DFT results

1. hexagonal La₂O₃, Ruᵢ center: hybrid DFT (HSE06) (remark: a lower state may be missing; a further charge may be stable; this method missed its lab check) q_max (stable charge states) 5 e, lowest value of q among the stable charge states 0.00 e
2. amorphous InGaZnO4 of low density (4.75 g/cm³), O atom (bonded to 2 Ga and 1 Zn; 2.87 Å from the defect) at an O vacancy holding one H (charge +1; as H on metal; the missing O was bonded to 2 In, 1 Ga and 1 Zn; nearest metals Ga at 2.0 Å, In at 2.0 Å, In at 2.5 Å, Zn at 2.8 Å and Zn at 3.5 Å): HSE06 on r2SCAN geometries (remark: such values missed their lab check; a learned potential made the glass) ¹⁷O quadrupolar coupling constant C_Q 5.09 MHz
3. gas-phase electron-impact dissociative ionization GeCl₂(C₂H₄) + e⁻ → C₂H₄⁺ + GeCl₂ + 2e⁻: ωB97M-V//ωB97X-D3(BJ) (remark: not checked against measurements) thermochemical threshold at 0 K 10.49 eV
4. second intermediate in the aqueous cleavage of the Si-O bond of Si(OH)F2-OSi(OH)3 (a cluster model of SiO2) by F⁻, 3 further explicit waters, etchant at 1 mol/L, associative path; at this point: adduct: B3LYP-D4/C-PCM Si–O_LG distance (LG: leaving group) 1.728 Å
5. NiAl in Pm3̄m, cleavage along the (110) plane, cleaved between atomic layers 2.02 Å apart, each surface terminated by both Ni and Al: PBEsol on rescaled r2SCAN geometries (remark: not checked against measurements) Griffith work of fracture after relaxation in a 1×1 in-plane cell (both fracture surfaces together) 3.63 J m-2, rigid W_sep (both faces together, unrelaxed) 3.80 J m-2, σ_max of the rigid traction–separation curve (estimated at the r²SCAN peak position) 26.8 GPa
6. gas-phase reaction CH2Cl2 → CHCl2 + H: PBE0-D3(BJ) BDE at 298 K 382.1 kJ/mol, ΔrS(298 K, 1 bar) 121 J/(mol K)
7. SiHN(CH₃)₂ on Ni-terminated δ-Ni₂Si(100), indexed with b < a < c: rev-vdW-DF2 shortest interfacial Si–Ni bond, adsorbate Si to surface Ni 2.20 Å, d_min(Si_ads-Si_surf) 2.87 Å, shortest interfacial H–Ni bond, adsorbate H to surface Ni 1.59 Å, C–N bond length in the adsorbate 1.46 Å, N–Si bond length in the adsorbate 1.72 Å, Si–H bond length in the adsorbate 1.70 Å
8. Si–O bond-breaking step in the wet etching of SiO₂ (modeled by the Si(OH)₃-OSiH₃ cluster) by aqueous HF with H₃PO₄, with 3 extra water molecules treated explicitly, 1 mol L⁻¹ preassembled etchant, via an associative pathway: B3LYP-D4/C-PCM (remark: this method missed its lab check) ΔG at 25 °C from the lower to the upper of the two points defining the ωB97M-V barrier 51.5 kJ/mol
9. gas-phase dissociative ionization e⁻ + AlCl(SMe) → Al(SMe)⁺ + Cl + 2 e⁻: CCSD(T)//ωB97X-D3(BJ) (remark: not checked against measurements) thermochemical threshold at 0 K 11.59 eV
10. amorphous In-Ga oxide (In:Ga = 1:1), O atom (bonded to 1 In and 2 Ga; 3.01 Å from the defect) at an O vacancy holding one H (charge +1; as H on metal; the missing O was bonded to 3 In and 1 Ga; nearest metals Ga at 1.9 Å, In at 2.2 Å, In at 2.5 Å, In at 2.8 Å and In at 3.2 Å): HSE06 on r2SCAN geometries (remark: such values missed their lab check; a learned potential made the glass) ¹⁷O quadrupolar coupling constant C_Q 5.44 MHz
11. clean Mo(110), reaction Mo(MeCp)(CO)2(NO) → Mo(MeCp)(CO)2* + NO* (Mo(MeCp)(CO)2(NO) = dicarbonyl(methylcyclopentadienyl)(nitrosyl)molybdenum), 1.12 nm² supercell, gas pressure 10 Pa: transition-state theory on optB88-vdW//r2SCAN+rVV10 (remark: r2SCAN+rVV10 missed its lab check on sticking probabilities; the adsorbed molecule has a nearly broken bond; the product can fall back, so it assumes a further step that takes 1 s; with estimated vibrations) log10(net TOF / s⁻¹) at 150 °C, without competing reactions -15.6, log10(net TOF / s⁻¹) at 250 °C, without competing reactions -12.6, log10(net TOF / s⁻¹) at 350 °C, without competing reactions -10.6, log10(net TOF / s⁻¹) at 450 °C, without competing reactions -9.2
12. Si(111), with one H on each top Si atom, after replacing 2.6 H per nm² by I, 1.15 nm² cell: r2SCAN+rVV10 (remark: this method missed its lab check on level shifts) change in vacuum level on surface modification, aligned to the potential in the slab interior 0.39 eV